Computed values

thermal ALD of CuAl2 on Al/Cu-terminated θ-CuAl2(101) from Cu(acac)2, then Al(C2H5)3 (doses: 10 Pa for 2 s then 100 Pa for 10 s, with 5 s purges, acac: acetylacetonate) was studied in a mean-field microkinetic model on rev-vdW-DF2 (worse than guessing on published processes) (remark: this model missed its lab check; growth from the precursor alone may be false; the precursor already loosens a ligand as it lands; the model has no sink for the precursor's carbon, so any that stays limits growth; saturation is unsure, as dense layers rebuild the surface; no growth of CuAl2, with solid C favoured; that may be false, as this functional puts deposition too far uphill; the co-reactant alone keeps depositing its own metal; a gap in growth may be false, as a full layer can jam in the model; the cycles swing, perhaps falsely, and their mean is taken), where its net per-cycle Al growth at 400 °C equals -0.016 atoms/nm² and its net per-cycle Cu growth at 400 °C equals 0.030 atoms/nm².
thermal ALD of Ni2Al3 on Al-terminated Ni2Al3(10-11) from Ni(iPr-dad)2, then Al(CH3)3, then H2 (doses: 10 Pa for 2 s then 100 Pa for 10 s then 100 Pa for 10 s, with 5 s purges, iPr-dad: 1,4-diisopropyl-1,4-diazabutadiene) was studied in a mean-field microkinetic model on optB88-vdW//rev-vdW-DF2 (worse than guessing on published processes) (remark: this model missed its lab check; the precursor already loosens a ligand as it lands; the model has no sink for the precursor's carbon, so any that stays limits growth; saturation is unsure, as dense layers rebuild the surface; no growth of Ni2Al3, with solid C favoured; that may be false, as this functional puts deposition too far uphill; the co-reactant alone keeps depositing its own metal), where its net per-cycle Al growth at 400 °C equals 0.00 atoms/nm² and its net per-cycle Ni growth at 400 °C equals 0.00 atoms/nm².
Within a mean-field microkinetic model on optB88-vdW//rev-vdW-DF2 (worse than guessing on published processes), thermal ALD of CuAl on Al/Cu-terminated η2-CuAl(001) (axes b < c < a) from Cu(P(CH3)3)Cp, then AlH3(N(CH3)3) (doses: 10 Pa for 2 s then 100 Pa for 10 s, with 5 s purges) (remark: this model missed its lab check; the precursor already loosens a ligand as it lands; the model has no sink for the precursor's carbon, so any that stays limits growth; the cycles deposit an excess of the co-reactant's metal, off the film's composition; the amount may depend on the film's assumed reach; the co-reactant alone keeps depositing its own metal) is found to have a net per-cycle Al growth at 100 °C of 440 atoms/nm² and a net per-cycle Cu growth at 100 °C of 26 atoms/nm².
Within a mean-field microkinetic model on RPBE//rev-vdW-DF2 (worse than guessing on published processes), thermal ALD of NiAl on Al-terminated NiAl(100) from NiCp(NO), then Al(CH3CH(CH2)CH3)3 (doses: 10 Pa for 2 s then 100 Pa for 10 s, with 5 s purges) (remark: this model missed its lab check; growth from the precursor alone may be false; the precursor already loosens a ligand as it lands; the model has no sink for the precursor's carbon, so any that stays limits growth; saturation is unsure, as dense layers rebuild the surface; no growth of NiAl, with solid C favoured; that may be false, as this functional puts deposition too far uphill; the co-reactant alone keeps depositing its own metal; not yet steady) is found to have a net per-cycle Al growth at 400 °C of 0.00 atoms/nm² and a net per-cycle Ni growth at 400 °C of 0.017 atoms/nm².
Within a mean-field microkinetic model on optB88-vdW//rev-vdW-DF2 (worse than guessing on published processes), thermal ALD of ZrAl3 on Al-terminated D023-ZrAl3(110) from Zr(N(CH3)2)4, then AlH3(N(CH3)3) (doses: 10 Pa for 2 s then 100 Pa for 10 s, with 5 s purges) (remark: this model missed its lab check; growth from the precursor alone may be false; the model has no sink for the precursor's carbon, so any that stays limits growth; some by-products' volatility is assumed; saturation is unsure, as dense layers rebuild the surface; unlimited, CVD-like growth from an endless supply of gas, off the film's composition, with solid ZrC favoured; the amount may depend on the film's assumed reach; the co-reactant alone keeps depositing its own metal; the precursor alone deposits more if its residues can form a compound) is found to have a net per-cycle Al growth at 400 °C of 140000 atoms/nm² and a net per-cycle Zr growth at 400 °C of 340 atoms/nm².